Simulation summary

HSE06 hybrid DFT predicts that MnFe$_2$PtNi$_4$ in Amm2 has a density of electronic states g(E) within roughly 0.4 eV on either side of the Fermi level of 0.227 states/eV per atom, a spin polarization near E$_F$ of 0.02 % and a maximum local spin moment of 4.051 μ_B.
HSE06+D3(BJ) predicts that ordered HfTe$_{1.5}$Se$_{1.5}$ in Pm has a mixing energy relative to HfTe$_3$ and HfSe$_3$ in the P$\bar{1}$ structure of 16.04 meV/atom.
r2SCAN meta-GGA gives HfTi4NbN6 in Pm a density of electronic states g(E) within roughly 0.4 eV on either side of the Fermi level of 0.393 states/eV per atom.
AM05 gives a neutral Ge-on-Fe antisite (site 2 of 2) in Fe$_6$GaGe in P$\bar{6}$m2 (24-atom supercell) a density of electronic states g(E) within roughly 0.4 eV on either side of the Fermi level of 0.840 states/eV per atom, a spin polarization near E$_F$ of -31.12 %, a net spin magnetic moment per cell of 35.85 μ_B and a maximum local spin moment of 2.188 μ_B.
r²SCAN+rVV10 gives the Co$_5$NiAl$_6$ (100) surface in P2/m (film 18.0 angstroms in thickness) (remark: doubtful: it includes the strain energy of another functional's geometry) a surface formation energy of 2.50 J/m^2.
PBEsol+DMFT gives Nb substituting for Sc (8-fold site) in Sc3Zn2In in P4/mmm (1 in 12) a largest long-lived d-shell local moment in the paramagnetic state of 0.214 μ_B and a max. d-shell μ$_{inst}$ of 1.831 μ_B.
HSE06 hybrid DFT gives a neutral Y-on-Sb antisite in K$_2$YSbTe$_4$ in P2/m (32-atom supercell) a calculated largest E$_g$ near the Fermi energy of 2.095 eV and a calculated electronic gap between occupied and empty levels of 2.095 eV.
DFT (PBEsol) gives a neutral Al-on-Ag antisite in TiAgCuAl in P4mm (32-atom cell, from the pure elements) (remark: doubtful) a formation energy of -0.89 eV.